First-principles data

PET-OMat-S (machine-learned potential) run on Cd2Zn8Te3S3Se4 (Pm) finished: bulk elastic modulus = 51 GPa
DFT (PBE) run on In (I4/mmm) finished: bulk elastic modulus = 35 GPa; vs measured: bulk modulus 42.58 GPa (body-centered tetragonal, adiabatic)
DFT (PBE) run on LiAg3Cl4 (C2/m) finished: bulk elastic modulus = 38 GPa
SevenNet-0 (machine-learned potential) run on ordered Na0.5Li0.5Ta0.5Nb0.5O3 (R3) finished: bulk elastic modulus = 97 GPa